First-principles data

Task: estimate the DFT (r2SCAN) result for the (101) face of MgNi4As2 (space group P42/mnm, no. 136) (spin-unpolarized).
Answer: surface energy σ 1.27 J/m^2

Task: estimate the DFT (r2SCAN) result for the (011) face of NdFeRu (space group Imma, no. 74).
Answer: surface energy σ 1.52 J/m^2

Task: estimate the DFT (r2SCAN) result for the (010) face of Al2IrO6 (space group Pnnm, no. 58).
Answer: surface energy σ 1.00 J/m^2

Task: estimate the DFT (r2SCAN) result for the (11-1) surface of Cu2CdGeTe2Se2 (space group C2) (remark: may be polar).
Answer: surface energy σ 0.42 J/m^2